Calculated properties

PBEsol on HSE06 geometries run on Si-I, Pt(Si)-Sn(Si) complex, charge -1, spin 1/2, about C1 symmetry, nucleus: Si with 1 Pt at 2.31 Å and 3 Si at 2.33 to 2.37 Å, 2.31 Å from the atom with the most spin (remark: not a gapped ground state in this method; sensitive to the k-mesh) finished: net spin within the atom's Voronoi cell = 0.072 electrons